hexagonal Ti$_{3}$Sn, Sn-site Mg (Mg$_{\mathrm{Sn}}$), on 1 of 6 sublattice sites
functional: r²SCAN
cell length a: 5.892 Å
length of lattice vector c: 4.747 Å
average distance from the impurity site to the 12 nearest atoms: 2.934 Å
relative change in volume per atom: 0.069 %

LaRhGe2 (Cmcm)
functional: GGA-PBEsol
density of states N(E) averaged over approximately E$_{F}$ ± 0.4 eV: 0.529 states/eV per atom

AgSn$_{5}$ (Cmmm), (010)-oriented surface, 22.0 Å thick film
functional: r²SCAN
vacuum work function: 4.24 eV

Sc$_{2}$MoGa$_{5}$ (I4mm), Sc-site Y (Y$_{\mathrm{Sc}}$), on 1 of 8 sublattice sites
functional: HSE
ΔE$_{sub}$: 0.22 eV

hexagonal UPt$_{3}$, (0001)-oriented surface, 9.9 Å thick film
functional: PBEsol+SOC
remark: doubtful
density of states N(E) averaged over approximately E$_{F}$ ± 0.2 eV: 1.701 states/eV per atom
max. atomic spin moment m$_{s}$: 1.222 Bohr magnetons
maximum absolute local orbital moment: 1.625 Bohr magnetons

TaAsTe (Immm), (100)-oriented surface, 7.1 Å thick film
functional: HSE
vacuum work function: 5.00 eV

LiAuS2 (C2/m)
functional: HSE12
calculated maximum gap around the Fermi energy: 0.677 eV
calculated E$_{gap}$ (HOMO-LUMO): 0.532 eV

rhombohedral Bi$_{2}$Te$_{3}$, Bi-site Se (Se$_{\mathrm{Bi}}$), on 1 of 14 sublattice sites
functional: GGA-PBEsol
remark: doubtful: it includes the strain energy of another functional's geometry
ΔE$_{sub}$: 1.57 eV